Computed values

## Y3HfRu4 intermetallic (space group R-3m)
DFT (r2SCAN) results
reflection dip wavelength λ_dip: 420 nm
reflectivity at the dip: 35 %